Computed values

Hf2Ti2VN5 (R-3m), neutral N vacancy (next to 3 Ti and 3 V), 40-atom cell, from the pure elements | r²SCAN | defect formation energy 2.07 eV
orthorhombic Ge<sub>3</sub>Si<sub>2</sub>C<sub>3</sub> (Fmm2), neutral C on the Ge site (C<sub>Ge</sub>) (next to 2 Ge and 2 Si), 40-atom cell, chemical potentials of the pure elements | PBEsol+D3(BJ) (remark: doubtful: it includes the strain energy of another functional's geometry) | defect formation energy -0.82 eV
monoclinic SnGe<sub>2</sub>Te<sub>3</sub> (Cm), neutral vacant Te site (Va<sub>Te</sub>) (site 4 of 6), 36-atom cell, chemical potentials of the pure elements | r²SCAN | defect formation energy 2.56 eV
Y6Si2PTe3 (C2/m), neutral Te vacancy (site 1 of 2), 36-atom cell, from the pure elements | r²SCAN | defect formation energy 4.24 eV
Sn3Ge9Si2 (P1), neutral Si vacancy (site 2 of 2), 28-atom cell, from the pure elements | HSE (remark: doubtful: it includes the strain energy of another functional's geometry) | defect formation energy 2.13 eV
tetragonal HfRh<sub>4</sub>Ga<sub>3</sub> (P4/mmm), neutral vacant Ga site (Va<sub>Ga</sub>) (site 3 of 3), 32-atom cell, chemical potentials of the pure elements | r²SCAN-L (remark: doubtful: it includes the strain energy of another functional's geometry) | defect formation energy 1.07 eV
trigonal In<sub>7</sub>GaSe<sub>6</sub>S<sub>2</sub> (P3m1), neutral vacant S site (Va<sub>S</sub>) (site 2 of 2), 48-atom cell, chemical potentials of the pure elements | r²SCAN+D4 | defect formation energy 2.91 eV
Sc6RuBi2 (P-62m), neutral Sc vacancy (12-fold site), 27-atom cell, from the pure elements | r²SCAN+SOC (remark: doubtful: it includes the strain energy of another functional's geometry) | defect formation energy 1.98 eV
orthorhombic Ti<sub>5</sub>NbAl<sub>6</sub> (Immm), neutral vacant Al site (Va<sub>Al</sub>) (next to 4 Al, 1 Nb and 7 Ti), 36-atom cell, chemical potentials of the pure elements | HSE (remark: doubtful: it includes the strain energy of another functional's geometry) | defect formation energy 3.27 eV
Y2PdAu3Ga4 (P-4m2), neutral Au vacancy (4-fold site), 30-atom cell, from the pure elements | SevenNet-0 (machine-learned potential) (remark: doubtful: it relaxed to a cell whose proportions differ from the given one's by over 8%) | defect formation energy 0.68 eV
tetragonal BaCaGa (P4/nmm), neutral Ca interstitial (Ca<sub>i</sub>), 24-atom cell, chemical potentials of the pure elements | r²SCAN | defect formation energy 0.36 eV
Ag6Sn5 (C2/m), neutral Ag vacancy (12-fold site), 33-atom cell, Ag-rich | TM (remark: doubtful: it includes the strain energy of another functional's geometry) | defect formation energy 0.92 eV
monoclinic Sr<sub>4</sub>P<sub>2</sub>ClBr (P2/m), neutral interstitial Li atom (Li<sub>i</sub>), 32-atom cell, chemical potentials of the pure elements | r²SCAN | defect formation energy 1.11 eV
LaAlTa2O8 (Cm), neutral Al interstitial, 24-atom cell, from the pure elements | SevenNet-l3i5 (machine-learned potential) | defect formation energy 1.53 eV
tetragonal Ca<sub>4</sub>CuGa (I422), neutral interstitial O atom (O<sub>i</sub>), 24-atom cell, chemical potentials of the pure elements | HSE (remark: doubtful: it includes the strain energy of another functional's geometry) | defect formation energy -5.04 eV
monoclinic Li<sub>2</sub>TaO<sub>3</sub> (C2/m), neutral vacant Li site (Va<sub>Li</sub>) (site 3 of 3), 36-atom cell, chemical potentials of the pure elements | WC (remark: doubtful: it includes the strain energy of another functional's geometry) | defect formation energy 1.99 eV
Fr2CdSe2 (Ibam), neutral H interstitial, 30-atom cell, from the pure elements | r²SCAN | defect formation energy 2.06 eV
trigonal MgTlO<sub>6</sub>I (P312), neutral interstitial He atom (He<sub>i</sub>), 27-atom cell, chemical potentials of the pure elements | r²SCAN | defect formation energy 0.77 eV
SrCO3 (Imm2), neutral O vacancy (3-fold site), 30-atom cell, from the pure elements | r²SCAN | defect formation energy 4.78 eV
trigonal Hf<sub>3</sub>Pt<sub>2</sub>NiAl<sub>3</sub> (P31m), neutral Ni on the Pt site (Ni<sub>Pt</sub>), 27-atom cell, chemical potentials of the pure elements | r²SCAN-L (remark: doubtful: it includes the strain energy of another functional's geometry) | defect formation energy 1.16 eV
orthorhombic SrGa<sub>2</sub>S<sub>2</sub>Se<sub>2</sub> (Cccm), neutral S on the Se site (S<sub>Se</sub>), 42-atom cell, chemical potentials of the pure elements | MS1 (remark: doubtful: it includes the strain energy of another functional's geometry) | defect formation energy -0.26 eV
trigonal SrCaSi (P31m), neutral Ca on the Sr site (Ca<sub>Sr</sub>), 27-atom cell, chemical potentials of the pure elements | PBEsol+D3(BJ) (remark: doubtful: it includes the strain energy of another functional's geometry) | defect formation energy 0.17 eV
monoclinic ordered Sn<sub>0.2</sub>Ge<sub>0.6</sub>Si<sub>0.2</sub> (Cm), neutral vacant Ge site (Va<sub>Ge</sub>) (next to 3 Si and 1 Sn), 30-atom cell, chemical potentials of the pure elements | AM05 (remark: doubtful: it includes the strain energy of another functional's geometry) | defect formation energy 1.34 eV
monoclinic In<sub>2</sub>Al<sub>5</sub>As<sub>6</sub>Sb (Cm), neutral As on the In site (As<sub>In</sub>) (next to 1 As and 3 Sb), 42-atom cell, chemical potentials of the pure elements | GGA-PBEsol | defect formation energy 0.54 eV
triclinic Ga<sub>5</sub>AlPSb<sub>5</sub> (P1), neutral interstitial Li atom (Li<sub>i</sub>), 24-atom cell, chemical potentials of the pure elements | HSE (remark: doubtful: it includes the strain energy of another functional's geometry) | defect formation energy 0.01 eV
orthorhombic CaScCuS<sub>2</sub>Te (Cmcm), neutral Te on the Cu site (Te<sub>Cu</sub>), 36-atom cell, chemical potentials of the pure elements | DFT-LDA (remark: doubtful: it includes the strain energy of another functional's geometry) | defect formation energy 3.10 eV
tetragonal TaFePt<sub>2</sub> (I4/mmm), neutral Ta on the Pt site (Ta<sub>Pt</sub>), 36-atom cell, chemical potentials of the pure elements | PET-OMat-S (machine-learned potential) | defect formation energy 1.50 eV
trigonal Pd<sub>13</sub>Tl<sub>9</sub> (P-3m1), neutral vacant Pd site (Va<sub>Pd</sub>) (site 4 of 4), 44-atom cell, Tl-rich growth conditions | BEEF-vdW (remark: doubtful: it includes the strain energy of another functional's geometry) | defect formation energy -0.06 eV
tetragonal Sr<sub>4</sub>SbP<sub>2</sub> (I-42d), neutral Sb on the P site (Sb<sub>P</sub>), 28-atom cell, chemical potentials of the pure elements | HSE (remark: doubtful: it includes the strain energy of another functional's geometry) | defect formation energy -0.15 eV
Ti2Rh6B (Fm-3m), neutral O interstitial, 36-atom cell, from the pure elements | HSE (remark: doubtful: it includes the strain energy of another functional's geometry) | defect formation energy 0.31 eV
tetragonal Y<sub>4</sub>AuAl<sub>3</sub> (P4/mmm), neutral Y interstitial (Y<sub>i</sub>), 32-atom cell, chemical potentials of the pure elements | mBEEF (remark: doubtful: it includes the strain energy of another functional's geometry) | defect formation energy 2.47 eV
Hg<sub>2</sub>Sb<sub>2</sub>O<sub>7</sub> pyrochlore, neutral vacant Sb site (Va<sub>Sb</sub>), 44-atom cell, chemical potentials of the pure elements | HSE (remark: doubtful: it includes the strain energy of another functional's geometry) | defect formation energy 15.72 eV